Computed values

Within harmonic transition-state theory on rev-vdW-DF2, the reaction Ru(acac)(CO)2* → Ru(acac)(CO)* + CO* on Ru/Si-terminated CsCl-type RuSi(110) (acac: acetylacetonate) (remark: this method missed its lab check on barriers) is found to have a log10 of the forward rate constant in s⁻¹ at 200 °C of 7.8, a log10 of the forward rate constant in s⁻¹ at 300 °C of 8.9, a log10 of the forward rate constant in s⁻¹ at 400 °C of 9.6 and a log₁₀(k_−1/s⁻¹), reverse step, per site with θ = 1 for each reacting adsorbate, T = 300 °C of 7.4. the reaction Ru(CH3)(Cp)* → Ru(Cp)* + CH3* on Ru(0001) was studied in harmonic transition-state theory on optB88-vdW//rev-vdW-DF2 (remark: the same calculation in rev-vdW-DF2 missed its lab check on barriers; no saddle, as the path falls straight to the products), where its log10 of the forward rate constant in s⁻¹ at 200 °C equals 8.1, its log10 of the forward rate constant in s⁻¹ at 300 °C equals 8.8, its log10 of the forward rate constant in s⁻¹ at 400 °C equals 9.3 and its log₁₀(k_−1/s⁻¹), reverse step, per site with θ = 1 for each reacting adsorbate, T = 300 °C equals 4.3.